Computed values

1. S at the O site near the interface of a-HfO2 on ML WS2, at a depth of 6.0 Å in amorphous HfO2 from interface 1, 3-fold coordinated by Hf: r²SCAN+rVV10 (remark: one site in one model; shallow levels aren't counted) energetically favored charge state with E_F at the top of the valence band of monolayer WS2 2 e, lowest-energy charge state when the Fermi level is at the conduction band edge of the WS2 monolayer 0.00 e